DFT results

At the DFT (PBEsol) level, In5Al3N8 in Cmm2 (on the lattice of In5Ga3N8) shows an average nearest-neighbor distance ⟨d$_{NN}$⟩ of 2.036 Å and a mean distance d$_{avg}$ of the 4 nearest atoms from the Al site of 1.950 Å.

According to DFT (LDA), lead selenide in Cmcm, No. 63 (at 2 gigapascals) (remark: doubtful: the k-points may have missed a band edge, or a crossing of bands) has a calculated E$_{g}$^dir of 0.572 eV. Experiment gives PbSe (rocksalt, Fm-3m) at ambient pressure a smallest direct gap of 0.29 eV (300 K, direct).

According to MS2, Hf$_{2}$GeSi$_{3}$ in C2, No. 5 (remark: doubtful: it includes the strain energy of another functional's geometry) has a formation enthalpy of -0.43 eV per atom.

At the DFT (r2SCAN) level, magnesium cobaltite in Fd$\bar{3}$m, No. 227 (initial structure: Fd-3m) shows a calculated energy band gap of 1.78 eV.

At the DFT (r2SCAN) level, Ti4Si3Ge in P2/m (+1% biaxial strain in the (100) plane) shows a maximum first-shell Si–neighbour separation r$_{max}$ of 3.000 Å and a (100) out-of-plane strain of -1.076 %.

According to DFT (PBE), HfZrTi2Si8 in Cm (at 4 GPa) has a mean density of states in a window of roughly ±0.4 eV centred on E$_{F}$ of 0.269 states/eV per atom.

According to PBE+U, Gd2Ni4Si5 in Cmcm has a formation enthalpy of -0.63 eV per atom.

According to DFT (PBE), InAlSe$_{3}$ (indium aluminum selenide) in R32, No. 155 (remark: doubtful) has an isotropic shear modulus μ (Hill approximation) of 23.51 GPa, a VRH-averaged elastic modulus E of 62.85 GPa, a stiffness matrix element C11 of 103.2 GPa, a stiffness matrix element C12 of 56.75 GPa, a stiffness matrix element C13 of 38.83 GPa and a stiffness matrix element C33 of 103.7 GPa.